Computed values

r2SCAN+rVV10 run on tetragonal La4Sb2O (space group I4/mmm, no. 139) finished: minimum lanthanum–oxygen bond distance d_min = 2.39 Å, minimum lanthanum–antimony bond distance d_min = 3.28 Å
r2SCAN meta-GGA run on AgAlSi2O6 (space group C2/c) finished: minimum silicon–oxygen bond distance d_min = 1.59 Å, minimum aluminum–oxygen bond distance d_min = 1.72 Å, minimum silver–oxygen bond distance d_min = 2.23 Å
r2SCAN+U run on rhombohedral lanthanum manganite finished: minimum manganese–oxygen bond distance d_min = 2.00 Å, minimum lanthanum–oxygen bond distance d_min = 2.43 Å
r2SCAN meta-GGA run on cubic SrMg3Cu (space group Pm-3m, no. 221) finished: minimum magnesium–copper bond distance d_min = 2.52 Å, minimum strontium–magnesium bond distance d_min = 3.57 Å
r2SCAN+rVV10 run on triclinic SeF (space group P1, no. 1) finished: minimum selenium–fluorine bond distance d_min = 1.71 Å, first-neighbor distance r(Se–Se) = 2.32 Å
r2SCAN meta-GGA run on Li3TaO4 (space group I4/mmm) finished: minimum tantalum–oxygen bond distance d_min = 1.92 Å, minimum lithium–oxygen bond distance d_min = 2.04 Å
r2SCAN meta-GGA run on tetragonal Na5Co2S5 (space group I4mm, no. 107) finished: minimum cobalt–sulfur bond distance d_min = 2.25 Å, minimum sodium–sulfur bond distance d_min = 2.66 Å
r2SCAN meta-GGA run on monoclinic Rb3K2IrO6 (space group C2/m, no. 12) finished: minimum iridium–oxygen bond distance d_min = 1.92 Å, minimum potassium–oxygen bond distance d_min = 2.68 Å, minimum rubidium–oxygen bond distance d_min = 2.70 Å